{"formula": "PbReO4I", "sg": "Pmn21, no. 31", "xc": "r²SCAN", "calculated lowest direct energy gap with spin–orbit effects [eV]": 2.07}
{"formula": "SnN2Se2", "sg": "C2/m", "xc": "r2SCAN+rVV10", "calculated lowest direct energy gap with spin–orbit effects [eV]": 1.39}
{"formula": "YTeO3(NO3)", "sg": "Cmce, no. 64", "xc": "r2SCAN+rVV10", "calculated lowest direct energy gap with spin–orbit effects [eV]": 3.14}
{"formula": "Li2AgBiBr6", "sg": "C2, no. 5", "xc": "r2SCAN+rVV10", "calculated lowest direct energy gap with spin–orbit effects [eV]": 2.28}